When a (001)-oriented triclinic Pd7Cu4In surface in P-1 (film thickness 6.6 Å) is calculated with hybrid DFT (HSE06) (remark: doubtful), the DOS near EF (about ±0.2 eV) is 0.310 states/eV per atom.